First-principles data

PBE run on ordered Hf0.75Zr0.25O2 in I-42m, tetragonal finished: static k value = 140
PBE run on ZrCo6Ge6(10-11) slab in P6/mmm, hexagonal, 3.8-Å-thick slab finished: electronic DOS in a window of about ±0.2 eV centered on the Fermi energy = 0.983 states/eV per atom
rev-vdW-DF2 run on Mo2SeTe3 in Pmm2 finished: lattice parameter along the a axis = 3.476 Å, cell length b = 13.88 Å, length of lattice vector c = 6.016 Å
PBEsol run on TaNbN in P31m, trigonal, O_N (site 2 of 2), 1/9 substitution finished: electronic DOS in a window of about ±0.4 eV centered on the Fermi energy = 0.424 states/eV per atom
PBE run on ordered Hf0.5Zr0.5O2(001) slab in P21, monoclinic, 5.3-Å-thick slab finished: average nearest-neighbor distance = 1.982 Å, slab thickness between the outermost nuclei = 4.597 Å, shortest interatomic contact = 1.917 Å
RPBE run on TiMoN in I-4m2, C substituting for N (next to 2 Mo and 4 Ti), under +0.8% of biaxial strain in the (001) plane, 10% C finished: electronic DOS in a window of about ±0.4 eV centered on the Fermi energy = 0.667 states/eV per atom
r²SCAN run on InAlN2 in R3m, (11-20) surface, 6.6 Å film finished: surface energy = 1.6 J/m2
revPBE run on Mn in P4132, (001) surface, 7.4 Å film (remark: doubtful: it includes the strain energy of another functional's geometry) finished: surface energy = 3.2 J/m2
HSE06@PBE run on Al2GeSiO7(010) slab in Cm, monoclinic, 11.8-Å-thick slab finished: theoretical bandgap energy = 4.8 eV
r²SCAN run on SnSSe in P3m1, Bi substituting for Se, under -1.2% of biaxial strain in the (0001) plane, 1 in 9 (remark: doubtful: it includes the strain energy of another functional's geometry) finished: energy of substitution = 2.1 eV
PBEsol0 run on vacancy-ordered double perovskite Rb2PtCl6 in Fm-3m, cubic, Se_Cl, 4.17% Se doping finished: theoretical E_LUMO − E_HOMO = 2.048 eV, total spin magnetic moment of the cell = 1 μ_B, maximum site-projected spin moment = 0.536 μ_B
rSCAN run on hexagonal-diamond Ge(0001) slab, H-capped slab of thickness 16.7 Å (remark: doubtful: it includes the strain energy of another functional's geometry) finished: surface formation energy with respect to the bulk and H2 molecules = 0.267 J/m2
PBEsol run on Ag5Pb2O6 in P-31m, trigonal, Cu_Ag (3-fold site), 1/10 substitution finished: energy of substitution = -0.3 eV
r²SCAN run on ordered Ge0.5Sn1.5SiN4 in Pm, monoclinic finished: effective mass of electrons = 0.26 mₑ
PBE+D3(BJ) run on HfSeS in P3m1, sheet, 1 layer finished: energy of cleavage = 0.4 J/m2
optB86b-vdW run on alpha-GaN(10-10) slab, 5.5-Å-thick slab finished: valence band maximum below the vacuum level = 5.9 eV; vs measured: GaN (P63mc): ionisation energy = 7.5 eV (p-type; sum of electron affinity and band gap)
LDA run on WMo2SnTe8 in Pm, monoclinic finished: electronic DOS in a window of about ±0.4 eV centered on the Fermi energy = 0.491 states/eV per atom
PBE run on FeNiB2, (010) slab, roughly 9 angstroms thick, using the ordered phase's crystallographic axes, outermost iron atoms replaced by manganese finished: electronic DOS in a window of about ±0.2 eV centered on the Fermi energy = 0.439 states/eV per atom, spin polarization near the Fermi level = -14.73 %, maximum site-projected spin moment = 2.050 μ_B
PBEsol run on In2AlP2Sb in P3m1, trigonal, Sn_In (site 3 of 4), 1/12 substitution (remark: doubtful) finished: total spin magnetic moment of the cell = 0.332 μ_B, maximum site-projected spin moment = 0.049 μ_B
PBEsol run on HfZr2N3(10-10) slab in P-3m1, trigonal, 8.3-Å-thick slab finished: WF = 3.8 eV
r²SCANh run on B1 AlN finished: theoretical bandgap energy = 6.0 eV; vs measured: AlN (phase not stated): band gap = 6.2 eV (298 K, second group's measurement, ±0.1 eV, optical absorption)
PBEsol run on TaTi3Si4 in Pmmm, orthorhombic, W_Ta, 1/4 substitution finished: energy of substitution = 0.7 eV
PBE+D3(BJ) run on ZrSnS4 in P2/m, sheet, 3 layers finished: valence band maximum below the vacuum level = 6.5 eV
PBEsol run on BaFe2PAs in I4mm, tetragonal finished: electronic DOS in a window of about ±0.2 eV centered on the Fermi energy = 0.578 states/eV per atom
PET-OMat-S+D3(BJ) (machine-learned potential) run on TiSn3S7Se in Cm finished: bulk modulus B0 = 38 GPa
PBE run on ZrSiC2 in R3m, rhombohedral finished: theoretical largest spacing between adjacent energy levels near the Fermi level = 1.126 eV, theoretical E_LUMO − E_HOMO = 1.126 eV
r²SCAN+D3(BJ)-ATM run on Nb2Br7Cl in Cm finished: ΔH_mix relative to NbCl4 (C2/m) and NbBr4 (C2/m) = 5.956 meV atom⁻¹
r²SCAN run on ScTaO4 in Cmmm, orthorhombic finished: theoretical smallest valence-to-conduction band gap at the same k-point = 3.132 eV
PBE run on CrB4(110) slab in Immm, orthorhombic, 9.7-Å-thick slab (remark: doubtful) finished: WF = 5.2 eV
BLYP run on CoAuSi2(100) slab in Pmn21, orthorhombic, 10.5-Å-thick slab (remark: doubtful: it includes the strain energy of another functional's geometry) finished: surface energy = 0.7 J/m2
PBEsol run on ordered Mg0.75Zn0.25S(11-20) slab in P-6m2, hexagonal, 4.2-Å-thick slab finished: theoretical bandgap energy = 2.7 eV
PBEsol run on h-MgO in P63/mmc, hexagonal, Mg_i^0, cell size N_atoms = 32 (remark: doubtful) finished: total spin magnetic moment of the cell = 0.295 μ_B, maximum site-projected spin moment = 0.004 μ_B